Zn2Cd3Se3Te2 [#160] by SevenNet-0 (machine-learned potential) -> enthalpy of formation -0.57 eV per atom
BaAu2SiS3Se [C2], C2 order with 40% unlike pairs by DFT-LDA (remark: doubtful: it includes the strain energy of another functional's geometry) -> enthalpy of formation -0.85 eV per atom
thortveitite-type In2Si2O7 by hybrid DFT (HSE06) -> enthalpy of formation -2.35 eV per atom
La2AgAuIn4 [Amm2] by SG4 -> enthalpy of formation -0.54 eV per atom
Mo6IrRh [#200] by DFT (PBEsol) -> enthalpy of formation -0.06 eV per atom
HgPbZnCdS4 [#8] by DFT (r2SCAN) -> enthalpy of formation -0.56 eV per atom
NaICl2 [#194] by SOGGA11 -> enthalpy of formation -0.88 eV per atom
Nb3Fe8Zn [#156] by DFT (r2SCAN) (remark: not the ground state; doubtful: it includes the strain energy of another functional's geometry) -> enthalpy of formation 0.08 eV per atom
Co5Pd2 [#12] by DFT (r2SCAN) (remark: doubtful: it includes the strain energy of another functional's geometry) -> enthalpy of formation 0.05 eV per atom
Ir4AgCu [#38] by DFT (PBEsol) -> enthalpy of formation 0.34 eV per atom
BaCu2Si [#160] by r²SCAN+rVV10 -> enthalpy of formation -0.25 eV per atom
TiNb2Ru4Al [#160], ordered R3m structure with 25% unlike-atom pairs by DFT (r2SCAN) -> enthalpy of formation -0.64 eV per atom
Ti2Fe2Rh2GaAl [#115] by PET-OMat-S (machine-learned potential) -> enthalpy of formation -0.70 eV per atom
V2MoTe6 [C2/m] by hybrid DFT (HSE06) (remark: doubtful: it includes the strain energy of another functional's geometry) -> enthalpy of formation -0.36 eV per atom
LaIr2SnSi [#107] by hybrid DFT (HSE06) -> enthalpy of formation -0.96 eV per atom
Cd4Zn3S6Se [R3m] by DFT (PBEsol) -> enthalpy of formation -0.65 eV per atom
LaCu2Ga [#166] by DFT (PBEsol) -> enthalpy of formation -0.33 eV per atom
NbSi3C2Ge2 [#115] by hybrid DFT (HSE06) (remark: doubtful: it includes the strain energy of another functional's geometry) -> enthalpy of formation 0.14 eV per atom
HMgOF [#31] by DFT (PBEsol) -> enthalpy of formation -2.49 eV per atom
Pt2CuAl4 [#12] by DFT (r2SCAN) -> enthalpy of formation -0.65 eV per atom
Cs2H2Te [#15] by DFT (r2SCAN) -> enthalpy of formation -0.76 eV per atom
Sb4S3Se2Te [#156] by HSE06+D3(BJ) (remark: doubtful: it includes the strain energy of another functional's geometry) -> enthalpy of formation -0.23 eV per atom
NbPt3 [I4/mmm] by revTPSS (remark: doubtful: it includes the strain energy of another functional's geometry) -> enthalpy of formation -0.67 eV per atom
Sn3Si [I-42d] by DFT (r2SCAN) -> enthalpy of formation 0.28 eV per atom